Ti₃SnN₂ (P6₃/mmc), (101̄1) slab
functional: r²SCAN
γ_surf: 1.38 J m⁻²

Ni3O2(BO3) (Pbam), (111) surface
functional: r²SCAN
γ_surf: 1.31 J m⁻²

CaZrNi2As2 (P63/mmc), (11-20) surface, no spin
functional: r²SCAN+rVV10
γ_surf: 1.50 J m⁻²

LuFe2BC (Cmcm), (111) surface
functional: r²SCAN
γ_surf: 2.36 J m⁻²

Ce₂CoCuGe₄ (Amm2), (113) slab
functional: r²SCAN+rVV10
γ_surf: 1.30 J m⁻²

Cu2GeTe2S (Cc), (13-3) surface
functional: r²SCAN+rVV10
γ_surf: 0.47 J m⁻²

ZnV₂O₆ (zinc metavanadate) (C2/m), (201̄) slab
functional: r²SCAN
γ_surf: 0.75 J m⁻²

YMnIr (Imma), (110) slab
functional: r²SCAN
γ_surf: 1.71 J m⁻²

MgCdSeS (P3m1), (10-10) surface
functional: r²SCAN+rVV10
γ_surf: 0.54 J m⁻²

LiMgRhGa (F4̄3m), (111) slab
functional: r²SCAN
γ_surf: 0.97 J m⁻²

Cs₄SrBr₆ (R3̄c), (011̄2) slab
functional: r²SCAN+rVV10
γ_surf: 0.25 J m⁻²

ScIrCu (Imma), (010) surface
functional: r²SCAN
γ_surf: 1.97 J m⁻²

Pt₃Te₈ (R3̄), (21̄1̄3) slab
functional: r²SCAN+rVV10
γ_surf: 0.53 J m⁻²

Cr₂AlB₂ MAB phase, (041) slab
functional: r²SCAN
γ_surf: 2.28 J m⁻²

Co₄Be₃Ge (P4/mmm), (100) slab, no spin
functional: r²SCAN+rVV10
γ_surf: 2.98 J m⁻²

In₂SnBi (P4mm), (102) slab
functional: RPBE
γ_surf: 0.18 J m⁻²

La₅Si₃ (C2/m), (010) slab
functional: r²SCAN
γ_surf: 0.90 J m⁻²

Ta₅Al₃C (P6₃/mcm), (213̄0) slab
functional: r²SCAN
γ_surf: 2.50 J m⁻²

PrBi₇Ti₆O₂₄ (P1), (001) slab
functional: r²SCAN
γ_surf: 0.84 J m⁻²

BaMnF₄ (barium manganese fluoride) (Cmc2₁), (041) slab
functional: r²SCAN+U
γ_surf: 0.52 J m⁻²

MgGa2SnAs4 (I-42m), (102) surface
functional: r²SCAN
γ_surf: 0.67 J m⁻²

YPd2Cu2Ag (Imm2), (211) surface
functional: r²SCAN
γ_surf: 1.54 J m⁻²

LiTi₂Ir₃ (P4/mmm), (001) slab
functional: r²SCAN
γ_surf: 1.87 J m⁻²

YNiAl5 (P4/mmm), (113) surface, no spin
functional: r²SCAN
γ_surf: 1.37 J m⁻²

Co₃Ru₄ (R3̄m), (112̄3) slab
functional: r²SCAN
remark: perhaps lowered by a distortion
γ_surf: 2.46 J m⁻²

Pb₁₅CrTe₁₆ (Im3̄m), (310) slab
functional: r²SCAN
γ_surf: 0.25 J m⁻²

Rb₂Zn₃F₈ (C2/m), (311̄) slab
functional: r²SCAN+rVV10
γ_surf: 0.35 J m⁻²

Nd2Ni12P7 (P-6), (21-31) surface, no spin
functional: r²SCAN
γ_surf: 1.43 J m⁻²

Sc₃PN (Pnma), (121) slab
functional: r²SCAN
γ_surf: 1.59 J m⁻²

B2 iron rhodium (Pm3̄m), (110) slab
functional: r²SCAN
γ_surf: 2.10 J m⁻²

Ra₃GeO₅ (I4/mcm), (310) slab
functional: r²SCAN
remark: perhaps lowered by a distortion
γ_surf: 1.09 J m⁻²

HgIn₂S₄ (mercury indium sulfide) (Fd3̄m), (311) slab
functional: r²SCAN
γ_surf: 0.48 J m⁻²